BeCN2 in P-3c1, No. 165 / r2SCAN, with faces that a learned potential relaxed and DFT didn't / formation energy of a 5 nm nanoparticle from MLIP-relaxed slabs (no DFT relaxation) -0.511 eV/atom